Simulation summary

## N_O point defect close to the interface of amorphous HfO2 on amorphous InGaZn4O7, 1.9 Å from interface 2 in a-InGaZn4O7, coordinated by 1 Ga, 1 In and 2 Zn
HSE06 hybrid DFT results
remark: one site in one model
net magnetic moment (spin only) in charge state -1: 0.00 Bohr magnetons
minimum bond length at the N atom (N–Ga bond), charge state -1: 1.877 Å
partial charge of the nitrogen atom from intrinsic atomic orbitals, charge state -1: -1.27 e